Computed values

With r2SCAN+D3(BJ)-ATM, we obtain for a neutral Cu interstitial defect in BaPtBiO6 [P312] (27-atom simulation cell, with respect to the elemental phases) an E_form of -2.4 eV.